DFT results

Within DFT-r2SCAN, PtAl2 [Fm-3m, cubic] (cubic fluorite phase, isotropic in-plane tensile strain in (100), stress-free along the normal) (remark: past the first instability in r2SCAN) is found to have an in-plane normal stress σ_[010] at σ_max (+ for tension) of 23.8 GPa, a normal stress along the in-plane direction transverse to [010] at the highest stress (tensile positive, compressive negative) of 23.8 GPa, a d_min(Al–Al) at peak stress (neighbor pairs of the unstrained lattice) of 2.54 Å, a maximum Al-Al distance at maximum stress among pairs that are neighbors at zero strain of 3.66 Å, a d_min(Pt–Al) at peak stress (neighbor pairs of the unstrained lattice) of 2.88 Å and a length of the longest original Pt–Al bond at the stress maximum of 2.88 Å. Within DFT-r2SCAN, AlAs [F-43m, cubic] (uniaxial deformation normal to the (110) planes, Poisson effect suppressed) is found to have an in-plane normal stress σ_[001] at σ_max (+ for tension) of 6.32 GPa, a normal stress along the in-plane direction transverse to [001] at the highest stress (tensile positive, compressive negative) of 2.70 GPa, a d_min(Al–As) at peak stress (neighbor pairs of the unstrained lattice) of 2.49 Å and a length of the longest original Al–As bond at the stress maximum of 2.89 Å.